At the GGA-PBEsol level, orthorhombic perovskite strontium zirconium trioxide (space group Pnma) shows a density ρ of 5.51 g/cm3 and a formation energy with respect to competing phases of -34 meV/atom. In the lab, it shows a density of 5.46 g/cm³ (orthorhombic-I perovskite, 298 K, theoretical density).

At the r2SCAN meta-GGA level, intermetallic Sr3Cu3Zn (space group Imm2) shows an E_form of -0.08 eV/atom.

According to rev-vdW-DF2, LaPSe4 (space group P2_1/m) has a net magnetization of 0.00 μ_B/atom.

According to r²SCAN+rVV10, TiSmO3Cl (space group C2/m) (remark: 4f moments left out) has a net magnetization of 0.00 μ_B/atom.